Simulation summary

Formula & Symmetry & System & Theory & Remark & Result \\
\hline
gaseous Sn(NEtMe) & - & name: (ethylmethylamido)tin & ωB97M-V//ωB97X-D3(BJ) & - & Sn 5p character of the added electron's orbital in the geometry-optimised anion 90 %; N 2p character of the added electron's orbital in the geometry-optimised anion 6 %; r.m.s. radius of the attached electron's orbital in the geometry-optimised anion 2.3 Å \\
TiB2 & P6/mmm & Al migration by the interstitial mechanism & HSE06 on r2SCAN geometries & not checked against measurements; a hybrid on so coarse a k-mesh is unreliable in a metal & E_m in the (001) plane 2.66 eV \\
amorphous InGaZnO4 & - & In atom (neighbours O at 2.12, 2.13, 2.15, 2.19, 2.29 and 2.37 Å; nearest metal Ga at 3.08 Å; 3.29 Å from the defect) at interstitial H (charge 0; as H on metal; nearest metals Zn at 1.7 Å, Zn at 2.0 Å, Ga at 2.7 Å, Zn at 2.9 Å and In at 3.2 Å) & HSE06 on r2SCAN geometries & a learned potential made the glass; this form is never the stable one in HSE06 & integrated s spin density within the atom's PAW sphere -0.001 electrons; atomic p spin population (PAW sphere) -0.001 electrons; d-projected spin population within the atomic PAW sphere 0.000 electrons \\
isolated neutral Sc–Tc atom pair & - & head-on approach along the lowest potential curve found, at the stated c.m. energy & scalar-relativistic PBE0 & not checked against measurements & closest-approach distance at 1 eV 1.597 Å; closest-approach distance at 3 eV 1.528 Å; closest-approach distance at 10 eV 1.399 Å; closest-approach distance at 30 eV 1.231 Å; closest-approach distance at 100 eV 1.006 Å; closest-approach distance at 300 eV 0.800 Å \\
BeO in the wurtzite structure & - & variable-cell relaxation to zero stress & r2SCAN+rVV10 & - & CN_eff(Be) 4.0; d_mean(Be), bond length 1.642 Å; CN_eff(O) 4.0; d_mean(O), bond length 1.642 Å \\
clean W(110) & - & trimethylaluminium adsorbed on a full inhibitor layer of (dimethylamino)trimethylsilane (bound by SiMe3(NMe2) → SiC5H14N* + ½ H2; 2.0 per nm²), less one molecule per cell,, cell footprint 1.48 nm² & transition-state theory on optB88-vdW//r2SCAN+rVV10 & not checked against measurements; with estimated vibrations & Arrhenius E_a for molecular desorption at 250 °C 1.83 eV; common logarithm of k_des in s⁻¹ for the molecularly adsorbed species leaving intact at 150 °C -2.5; common logarithm of k_des in s⁻¹ for the molecularly adsorbed species leaving intact at 250 °C 1.7; common logarithm of k_des in s⁻¹ for the molecularly adsorbed species leaving intact at 350 °C 4.5 \\
amorphous form of In2O3 & - & In atom (neighbours O at 2.08, 2.11, 2.14, 2.16 and 2.24 Å; nearest metal In at 3.27 Å; 2.74 Å from the defect) at interstitial H (charge +1; as a hydroxyl; nearest metals In at 2.7 Å, In at 2.7 Å, In at 2.7 Å, In at 2.8 Å and In at 2.9 Å) & DFT (r2SCAN) & such values missed their lab check, which had only other elements; a learned potential made the glass & indium-115 quadrupolar coupling C_Q 81 MHz; asymmetry parameter of the nuclear quadrupole interaction 0.55 \\
amorphous In-Ga-Zn oxide (In:Ga:Zn = 4:1:1) & - & O atom (bonded to 4 In; to 3 In without the defect; 2.35 Å from the defect) at interstitial H (charge -1; as a hydroxyl; nearest metals In at 2.4 Å, In at 2.5 Å, In at 2.8 Å, In at 2.9 Å and In at 2.9 Å) & HSE06 on r2SCAN geometries & such values missed their lab check; a learned potential made the glass; it may ionize in a larger cell; metals trap two of the electrons, and in HSE06 such forms are almost never as stable as charge +1; includes a lasting rearrangement of the glass & ¹⁷O C_Q -1.16 MHz \\
orthorhombic Ba1 Ru3 Sn6 & Cmcm & structure optimized with r2SCAN, axes chosen so that b > a > c & LAK & - & ⟨v_F⟩ 4.27 ×10⁵ m/s \\
cyclo[CH(CH2CH3)CH2CH2CH2CH2CH2]* on Ru(10-11) & - & - & rev-vdW-DF2 & - & ΔZPVE on adsorption -0.1 eV; net Bader charge of the adsorbate 0.03 e; work function shift on adsorption at 1 adsorbate per 0.93 nm² -0.99 eV; highest-frequency harmonic mode of the adsorbate 3023 cm-1 \\
cyclo[CH2CH2CHCHCH](ad) → HCp(ad) + H(ad) step on the mixed Ni/Si termination of NiSi(111) & - & - & rev-vdW-DF2 & - & carbon-hydrogen distance in the activated complex (bond being broken) 1.81 Å; imaginary frequency of the transition state (magnitude, rigid slab) 806 cm-1; q_Bader(ads) at the TS -1.88 e; change in forward activation energy on including zero-point energy -0.17 eV \\
bare Mo(110) & - & MoCl5 adsorbed on a full inhibitor layer of pivalic acid (bound by tBuCOOH → C5H9O* + O* + ½ H2; 2.6 per nm²), 1.54 nm² cell & rev-vdW-DF2//r2SCAN+rVV10 & not checked against measurements; it binds more strongly between the inhibitors; the adsorbed precursor is ionized, so this holds only at about one per cell & molecular adsorption energy, E(surface + molecule) − E(surface) − E(molecule) -0.81 eV \\
interstitial Mg in amorphous Al2SiO5 & - & defect charge +2, E_F at mid-gap, mean over cells (lowest-energy site in each) & DD-PBE0 on r2SCAN geometries & not checked against measurements; a learned potential made the glass & solution energy (atomic Mg reference) -4.63 eV \\
atomic H adsorbed on fluorinated MgO(111), with 13.1 bridging F per nm² & - & surface concentration 1.09E14 cm-2 & ωB97M-V//r2SCAN+rVV10 & not checked against measurements & E_ad (negative values indicate attraction to the surface) 0.02 eV; adsorption energy using one-half the total energy of free H2 as the zero 2.38 eV \\
dissociation of adsorbed SiH3CH3 into SiH2CH3* and H* on Si-terminated t-MoSi2(112) (tetragonal) & - & - & harmonic transition-state theory on RPBE//rev-vdW-DF2 & the reactant is unbound in this method, so this means little & log₁₀ of the forward rate constant k_f (s⁻¹) at 200 °C 6.9; log₁₀ of the forward rate constant k_f (s⁻¹) at 300 °C 7.7; log₁₀ of the forward rate constant k_f (s⁻¹) at 400 °C 8.3 \\
gas-phase ion-pair formation e⁻ + GaMe(OH)2 → Ga(OH)2⁻ + CH3⁺ + e⁻ & - & - & CCSD(T)//ωB97X-D3(BJ) & not checked against measurements & thermochemical threshold E_th(0 K) 11.00 eV \\